Simulation summary

Calculations on a freestanding ZrO2 membrane with (-111) faces and 6 cation layers, derived from the monoclinic P21/c polymorph (2 H2O adsorbed on each face and 2 La for Zr with 1 V_O, all per 44 Å² cell, dopants mid-slab) with r²SCAN+rVV10 (remark: not checked against measurements; sensitive to the arrangement of H) yield a vacuum-level step change abs(ΔE_vac(doped) − ΔE_vac(undoped)) of 0.32 eV.